First-principles data

| crystal | space group | method | result |
|---|---|---|---|
| Sr4PtI4 | C2/m | r2SCAN+rVV10 | Fermi-level DOS including spin-orbit effects 0.28 per eV per atom |
| Ni1 Si1 Y1 | I41md, No. 109 | r²SCAN | volume-normalised absorption cross-section of a small spherical particle in water over 400–700 nm 32 μm²/μm³; volume-normalised absorption cross-section of a small spherical particle in water over 700–1350 nm 5.7 μm²/μm³ |
| N1 Pd2 Y6 | P21/c, No. 14 | r²SCAN | average Bader charge of Y 1.36 e; average Bader charge of Pd -2.82 e; average Bader charge of N -2.07 e |
| matteuccite (NaHSO4·H2O) | - | r²SCAN | elastic modulus c11 52.6 GPa; elastic modulus c12 21.0 GPa; elastic modulus c13 16.5 GPa; elastic modulus c22 57.2 GPa; elastic modulus c23 19.3 GPa; elastic modulus c33 38.8 GPa |
| La3Y2Co2 | C2/m | r²SCAN | bulk modulus K 36 GPa |
| Sr2CuO2Br | R-3m | r²SCAN | calculated derivative of the smallest direct gap with respect to ln V 0.11 eV; bulk modulus 53.2 GPa |
| Hf2ZrNi4As4 | Pm | r²SCAN | elastic modulus c11 219 GPa; elastic modulus c12 97.7 GPa; elastic modulus c13 99.2 GPa; elastic modulus c22 231 GPa; elastic modulus c23 112 GPa; elastic modulus c33 259 GPa |
| Au1 Rh1 S3 Sn1 | Cmcm, No. 63 | r²SCAN | Sn 5p PDOS per atom integrated over occupied states 2.1; S 3p PDOS per atom integrated over occupied states 4.5; centre of gravity of the occupied S 3p states with respect to the Fermi energy -3.81 eV |
| Cu1 Ge2 P4 Si1 | I-42m, No. 121 | r²SCAN | P 3p PDOS per atom integrated over occupied states 3.7; centre of gravity of the occupied P 3p states with respect to the Fermi energy -5.23 eV |
| Pd2 W1 | Immm, No. 71 | r²SCAN | E_f -0.04 eV per atom |
| Au1 Fe2 Ni1 | P4/mmm, No. 123 | r²SCAN | volume-normalised absorption cross-section of a small spherical particle in water over 400–700 nm 16 μm²/μm³; volume-normalised absorption cross-section of a small spherical particle in water over 700–1350 nm 5.1 μm²/μm³ |
| Nb3 Ta2 Ti1 | C2/m, No. 12 | r²SCAN | mean Bader atomic volume of titanium 11.8 Å^3; mean Bader atomic volume of tantalum 20.3 Å^3; mean Bader atomic volume of niobium 18.2 Å^3 |